When YVO4 (I41/amd) is measured, the Poisson's ratio is 0.33 (single crystal, Nd-doped). GGA-PBEsol gives scheelite-type YVO₄ [I4₁/a] an elastic constant C44 of 58.40 GPa, a highest zone-centre vibration of the computed cell of 833.8 cm⁻¹, a Poisson's ratio (Hill average) of 0.326, a longitudinal speed of sound in a polycrystal of 6.968 km/s, a transverse speed of sound in a polycrystal of 3.542 km/s and an elastic Debye temperature of 521.6 K.

r²SCAN+D3(BJ) predicts that Hf₂ZrTe₃S₂Se [Cm] has a density of states within about 0.4 eV of the Fermi level of 0.169 states/eV per atom and an energy of mixing from Hf2ZrS5Se and Hf2ZrTe5Se in the Cm structure of 13.87 meV/atom.